DFT results

α-Al₂O₃, complex formed by substitutional Y on the Al site and substitutional Hf on the Al site, charge 0, spin 1/2, about C3 symmetry, nucleus: O with 2 Al at 1.83 to 1.85 Å, 1 Hf at 2.14 Å and 1 Y at 2.28 Å, 2.14 Å from the atom with the most spin, mean of 3 alike by PBEsol on HSE06 geometries => Fermi contact hyperfine coupling a_iso of ¹⁷O -6.35 MHz, anisotropic ¹⁷O hyperfine coupling constant b (A∥ = a + 2b) -3.88 MHz, quadrupolar coupling constant χ of oxygen-17 -3.13 MHz, integrated spin magnetization in the atom's Voronoi volume 0.048 electrons
zircon (ZrSiO₄), substitutional W on the Si site, in the growth that favours it most, with chemical potentials relative to the elements of -0.04 eV for W and -3.04 eV for Si by r²SCAN with HSE06 band edges (remark: not checked against measurements) => E_form (EF at midgap) 1.71 eV